With DFT-PBEsol, we obtain for Re2WMoO12 in P4mm (remark: doubtful: the cell and its end members may not have kept one structure) a mixing energy relative to W3MoO12 and Re3MoO12 in the P4mm structure of 5.924 meV/atom.